DFT results

| crystal | case | method | remark | a-axis high-frequency permittivity ε∞ | clamped-ion permittivity along the b axis | high-frequency relative permittivity parallel to the c axis |
|---|---|---|---|---|---|---|
| 4-formula-unit SrTiO3 perovskite supercell with 1 Ba substituted for Sr | (001) film at +3% biaxial strain, space group Pm, pseudocubic axes a ≤ b | DFT (LDA) | the same calculation in PBEsol on the r2SCAN+rVV10 structure missed its lab check; for one orientation of the dopants | 5.57 | 5.57 | 6.07 |
| periodic stack of TiO2 and ZrO2 (100) layers sharing one rutile lattice | 2 and 2 cation planes in turn, stress-free, space group Pc, the ideal rutile cell's axes | PBEsol on r²SCAN+rVV10 geometries | this method missed its lab check | 5.84 | 5.93 | 6.25 |
| perovskite SrTiO3 with 4 Ca for Sr in 8 formula units | one quasi-random cell, (001) film clamped to the lattice of SrVO3, space group Pm, pseudocubic axes a ≤ b | DFT (LDA) | the same calculation in PBEsol on the r2SCAN+rVV10 structure missed its lab check; for one orientation of the dopants | 6.24 | 6.29 | 5.90 |
| perovskite CaTiO3 | (001) film clamped to the lattice of LaNiO3, space group P21/m, pseudocubic axes a ≤ b | DFT-PBEsol | the same calculation in PBEsol on the r2SCAN+rVV10 structure missed its lab check; its symmetry isn't settled | 6.28 | 6.28 | 6.27 |